Computed values

At the r2SCAN+rVV10 level, Mo(CO)6 adsorbed on Ir(111), with a quarter layer of O in fcc hollows (2×2) (coverage 0.98 per nm², intact) (remark: partly dissociated, with a bond stretched by over 18%; at best metastable, as a reacted form is lower in r2SCAN+rVV10; a bond of the surface opens) shows an adsorbate charge state from Bader charge analysis (net charge, electron gain negative) of 0.85 e and a ΔΦ of -0.61 eV. According to rev-vdW-DF2, RuO(PhEt) adsorbed on Ru(0001) (PhEt: ethylbenzene) has a sum of net atomic Bader charges over the adsorbate of -0.37 e, a work-function difference between the surface with and without the adsorbate, one adsorbate per 1.59 nm² of -1.02 eV and a highest-frequency harmonic mode of the adsorbate of 3105 1/cm. According to r2SCAN+rVV10, HBr on bare hex-La2O3(0001) (adsorbed as the whole molecule, 0.83 per square nanometre) (remark: at best metastable, as a reacted form is lower in r2SCAN+rVV10) has an adsorbate charge state from Bader charge analysis (net charge, electron gain negative) of -0.01 e and a VL shift upon adsorption of -0.22 eV. At the rev-vdW-DF2 level, SiHF on CsCl-structured RuSi(110), mixed Ru/Si termination shows a sum of net atomic Bader charges over the adsorbate of 0.25 e, a work-function difference between the surface with and without the adsorbate, one adsorbate per 0.97 nm² of 0.28 eV and a highest-frequency harmonic mode of the adsorbate of 2086 1/cm. According to r2SCAN+rVV10, MoO2Cl2 adsorbed on hydroxylated wurtzite ZnO(10-10), with 3.0 terminal OH, 3.0 bridging OH and 3.0 H2O per nm² (coverage 0.75 per nm², intact) (remark: at best metastable, as a reacted form is lower in r2SCAN+rVV10; a bond of the surface opens) has an adsorbate charge state from Bader charge analysis (net charge, electron gain negative) of -0.26 e and a VL shift upon adsorption of 1.04 eV. At the r2SCAN+rVV10 level, AsH3 on AlN(0001) with 75% of top Al sites capped by NH2 and 25% by NH3 (adsorbed as the whole molecule, 1.00 per square nanometre) (remark: the slab has an unscreened polarization field) shows an adsorbate charge state from Bader charge analysis (net charge, electron gain negative) of 0.00 e and a VL shift upon adsorption of 0.07 eV. According to r2SCAN+rVV10, TiCl4 on 4H-SiC(0001) terminated by one H atom per surface Si atom (adsorbed as the whole molecule, 1.02 per square nanometre) has an adsorbate charge state from Bader charge analysis (net charge, electron gain negative) of -0.01 e and a VL shift upon adsorption of -0.02 eV. According to r2SCAN+rVV10, Hf(OiPr)4 adsorbed on dried amorphous SiO2, with strained, exposed Si and 1.4 free OH per nm² (coverage 0.34 per nm², intact) (remark: one small patch, and a learned potential made the glass; the surface is metastable, as it has a lower form; at best metastable, as a reacted form is lower in r2SCAN+rVV10) has an adsorbate charge state from Bader charge analysis (net charge, electron gain negative) of -0.01 e and a VL shift upon adsorption of -0.93 eV.